Simulation summary

Formula & Symmetry & System & Theory & Average volume per atom [Å³ per atom] \\
\hline
Pb2NbIrO6 & No. 225 & - & CHGNet 0.3.0 (machine-learned potential) & 13.3 \\
GaSF & No. 156 & at 1 GPa & MACE-MPA-0+D3(BJ) (machine-learned potential) & 19.7 \\
Ba3W2N6 & No. 139 & - & PET-MAD-S 1.6 (machine-learned potential) & 16.5 \\
Se3S & No. 5 & C2 order with 0% unlike pairs & r2SCAN+D3(BJ) & 28.3 \\